pyrite N2Pt by hybrid DFT (HSE06) => V/N 9.1 A^3/atom
GeKMg3P4Rb (space group P2), uniaxial strain ∥ [001]: -2.4% by DFT (PBEsol) => V/N 24.2 A^3/atom
Hf2SSe4SnTe (space group P1) by rVV10 => V/N 27.2 A^3/atom
Ca2Rh3Pt2B4 (space group Fmmm) by SevenNet-0 (machine-learned potential) => V/N 14.3 A^3/atom